Calculated properties

| Crystal | Space group | System | Theory | Remark | Result |
|---|---|---|---|---|---|
| cubic Rb2CaZnF6 | Fm-3m, cubic | neutral fluorine self-interstitial, supercell size: 40 atoms | DFT (PBEsol) | - | total spin magnetic moment of the cell 1 μB; maximum local spin moment 0.466 μB |
| monoclinic FeCr2S4 (iron chromium sulfide) | C2/m, monoclinic | (001) surface, 5.1 Å thick layer | hybrid DFT (HSE06) | - | DOS within ~0.2 eV of EF 0.333 states/eV per atom |
| IrGa2 | P-62m | (10-10) surface, 18.4 Å film | hybrid DFT (HSE06) | doubtful: it includes the strain energy of another functional's geometry | E_surf 1.49 J/m² |
| orthorhombic CdZn4S3Te2 | Imm2, orthorhombic | - | DFT (PBEsol) | - | hole effective mass (harmonic mean over directions) 0.505 m_0; isotropic shear modulus μ (Hill approximation) 24.87 GPa; Hill-averaged Young's modulus 65.79 GPa; νH 0.323; aggregate compressional wave velocity VP 4.306 km/s |